A Ta atom (bonded to 5 O at 1.83 to 2.14 Å; 2.4 Å from the defect's centre; 3.3 Å into the amorphous Ta2O5 from the electrode's outer plane) at an O vacancy (1.9 Å into the amorphous Ta2O5 from the electrode's outer plane) in a stack of TiN(001)/a-Ta₂O₅/TiN(001) stack with 5.2 extra O atoms per nm² was studied in LAK ΔSCF on r²SCAN geometries (remark: atoms' shifts narrowly missed their lab check; one small model of the interface; a lower structure may be missing; a final state screened by an electron from the metal, up to 1 eV under the poorly screened one; the oxide's binding energies are probably too high), where its difference of the Ta 4f binding energy from that of gaseous TaF5 (the solid's counted from the Fermi level, and the gas's from the vacuum level) equals -10.13 eV.